Ag₂CuAl [P3m1] by DFT (PBEsol) -> electronic DOS in a window of about ±0.2 eV centered on the Fermi energy 0.202 states/eV per atom, G_H 43.46 GPa, polycrystalline Young's modulus (Hill) 116.5 GPa, elastic stiffness constant C11 180.7 GPa, elastic stiffness constant C12 95.49 GPa, elastic stiffness constant C13 84.35 GPa
ε-FeSi-type nickel monosilicide by DFT (PBEsol) -> electronic DOS in a window of about ±0.2 eV centered on the Fermi energy 0.348 states/eV per atom
Ni3C [R-3c] by DFT (PBEsol) -> electronic DOS in a window of about ±0.2 eV centered on the Fermi energy 0.649 states/eV per atom
CoCu₂ [C2/m], (100) surface, 18.4 Å thick layer by r2SCAN meta-GGA -> electronic DOS in a window of about ±0.2 eV centered on the Fermi energy 0.601 states/eV per atom, spin polarization ratio near the Fermi energy -49.44 %, largest local magnetic moment (spin contribution) 1.941 μB
WGeSi, (100)-oriented film, approx. thickness 8 Å, V instead of the outermost Ge by DFT-LDA -> electronic DOS in a window of about ±0.2 eV centered on the Fermi energy 0.747 states/eV per atom, spin polarization ratio near the Fermi energy 18.00 %, largest local magnetic moment (spin contribution) 0.678 μB
TiMoN₂ [P3̄m1] by DFT (PBE) (remark: doubtful) -> electronic DOS in a window of about ±0.2 eV centered on the Fermi energy 0.262 states/eV per atom
HfPtSi₂ [Pmn2₁] by r2SCAN meta-GGA -> electronic DOS in a window of about ±0.2 eV centered on the Fermi energy 0.269 states/eV per atom
α-diplatinum silicide by r2SCAN meta-GGA -> electronic DOS in a window of about ±0.2 eV centered on the Fermi energy 0.234 states/eV per atom, ⟨v_F⟩ 11.31 10⁵ m/s
rock-salt zirconium monocarbide [Fm3̄m], (110) surface, 11.6 Å thick layer by DFT (PBEsol) -> electronic DOS in a window of about ±0.2 eV centered on the Fermi energy 0.361 states/eV per atom
WIrO₄ [Cmmm], (100) surface, 6.6 Å thick layer by r2SCAN meta-GGA -> electronic DOS in a window of about ±0.2 eV centered on the Fermi energy 0.543 states/eV per atom
ScNbGa₂ [P4/mmm], (110) surface, 10.2 Å thick layer by rSCAN -> electronic DOS in a window of about ±0.2 eV centered on the Fermi energy 0.604 states/eV per atom
PtAuSn₂ [P3̄m1], (112̄0) surface, 8.6 Å thick layer by DFT (PBEsol) -> electronic DOS in a window of about ±0.2 eV centered on the Fermi energy 0.621 states/eV per atom
CsCl-type RuTi by r2SCAN+rVV10 -> electronic DOS in a window of about ±0.2 eV centered on the Fermi energy 0.221 states/eV per atom, ⟨v_F⟩ 7.398 10⁵ m/s
1T-niobium disulphide [P3̄m1], 2D form, 2-layer slab by LDA (VWN) -> electronic DOS in a window of about ±0.2 eV centered on the Fermi energy 0.583 states/eV per atom
O1-cobalt(IV) oxide [P3̄m1] by r2SCAN+rVV10 -> electronic DOS in a window of about ±0.2 eV centered on the Fermi energy 0.664 states/eV per atom, ⟨v_F⟩ 1.802 10⁵ m/s, spin polarization ratio near the Fermi energy -94.83 %, largest local magnetic moment (spin contribution) 0.700 μB
Ti₃MoN₂ [Imm2], (010) surface, 6.2 Å thick layer by DFT (PBEsol) -> electronic DOS in a window of about ±0.2 eV centered on the Fermi energy 0.995 states/eV per atom
TiSi, (100) film, about 7 Å thick, with Hf for the outermost Ti by DFT (PBE) -> electronic DOS in a window of about ±0.2 eV centered on the Fermi energy 0.567 states/eV per atom
NbCo₂Al [P4/mmm], (110) surface, 3.9 Å thick layer by r2SCAN meta-GGA -> electronic DOS in a window of about ±0.2 eV centered on the Fermi energy 0.958 states/eV per atom
FeCoB₂ [Amm2] by vdW-DF-cx -> electronic DOS in a window of about ±0.2 eV centered on the Fermi energy 0.652 states/eV per atom, ⟨v_F⟩ 2.038 10⁵ m/s, spin polarization ratio near the Fermi energy -34.40 %, largest local magnetic moment (spin contribution) 0.945 μB
TaNbN₂ [P6̄m2], (112̄0) surface, 5.9 Å thick layer by DFT (PBE) -> electronic DOS in a window of about ±0.2 eV centered on the Fermi energy 0.616 states/eV per atom
CoPI [Pca2₁], 2D form, thickness 1 layer by rev-vdW-DF2 -> electronic DOS in a window of about ±0.2 eV centered on the Fermi energy 0.593 states/eV per atom
CoCu₅ [P2/m] by DFT (PBEsol) -> electronic DOS in a window of about ±0.2 eV centered on the Fermi energy 0.543 states/eV per atom, spin polarization ratio near the Fermi energy -37.85 %, largest local magnetic moment (spin contribution) 1.335 μB
Ta₂MoCo [Fm3̄m], (110) surface, 4.5 Å thick layer by rev-vdW-DF2 -> electronic DOS in a window of about ±0.2 eV centered on the Fermi energy 1.339 states/eV per atom, largest local magnetic moment (spin contribution) 0.000 μB
CoZrP₂ [P4/nmm], (100) surface, 7.2 Å thick layer by DFT (PBE) -> electronic DOS in a window of about ±0.2 eV centered on the Fermi energy 0.746 states/eV per atom